Calculated properties

Within rev-vdW-DF2, adsorbed CH₂C(C)CHCHC on Sc–Si-terminated ScSi(010) (lattice constants ordered c < a < b) is found to have a d(C_ads–Si_surf), shortest of 1.96 angstrom, a d(C_ads–Sc_surf), shortest of 2.12 angstrom and a largest C-C bond length inside the adsorbate of 1.47 angstrom.
Within r²SCAN+rVV10, the etch step CHF3(g) → CHF2 (near the surface, with no covalent bond to it) + F (on 1 Ni) (CHF3 breaking its C-F bond) on bare NiO(100) (1.38 nm² cell) (remark: its electronic state is in doubt; no Hubbard U) is found to have a r(F-C) at the TS, bond broken of 2.31 angstrom and a lower bound on the imaginary frequency of the transition state of 480 1/cm.
An O atom (bonded to 3 In and 1 Ga at 1.82 to 2.57 Å) in In-Ga-O in the amorphous phase (In:Ga at. ratio 2:1) (no defects, quench #1) was studied in HSE06 on r²SCAN geometries (remark: such values missed their lab check; a learned potential made the glass), where its C_Q(¹⁷O) equals 4.59 MHz.
the electron-induced ionization and fragmentation of an isolated CH₂(SiH₃)₂ molecule into a rearranged CH₂SiH₃⁺ ion and a neutral SiH₃ fragment (2 outgoing electrons) (parent molecule: 1,3-disilapropane) was studied in CCSD(T)//ωB97X-D3(BJ) (remark: not checked against measurements), where its thermochemical reaction threshold ΔE(0 K) equals 10.70 eV.
Within PW6B95-D3(BJ)//ωB97X-D3(BJ), the gas-phase abstraction WH2Cp2 + OH → WHCp2 + H2O (remark: the same calculation in ωB97M-V missed its lab check on transition metals' reaction enthalpies; strong spin-orbit coupling is left out) is found to have a reaction enthalpy ΔHr (298 K) of -181.1 kJ mol⁻¹.
Within r²SCAN+rVV10//rev-vdW-DF2, cyclo[CH₂CH₂CH₂CH₂CH₂]* on Si-terminated NbSi₂(101̄2) (remark: the same calculation in rev-vdW-DF2 missed its lab check on binding energies) is found to have a harmonic free energy of adsorption at 10 Pa and 200 °C of 0.71 eV, a harmonic free energy of adsorption at 10 Pa and 300 °C of 0.93 eV and a harmonic free energy of adsorption at 10 Pa and 400 °C of 1.16 eV.
gaseous IrHCpCl(CO) was studied in ωB97X-D3(BJ), where its electric dipole magnitude equals 5.84 D.
O-site N (NO) in monoclinic Ga₂O₃ (threefold-coordinated O site with two tetrahedral Ga neighbors, neutral charge state, 1 unpaired electron, defect concentration 1 × 10²⁰ cm⁻³, directionally averaged) was studied in r²SCAN + T-matrix and Boltzmann transport (remark: this method missed its lab check; leaves out scattering by the defect's spin or reorientation), where its lattice thermal conductivity (T = 300 K, boundary mean free path Λb = 20 nm) equals 6.00 W/(m K), its lattice thermal conductivity (T = 300 K, boundary mean free path Λb = 100 nm) equals 9.94 W/(m K) and its lattice thermal conductivity (T = 300 K, boundary mean free path Λb = 1000 nm) equals 15.2 W/(m K).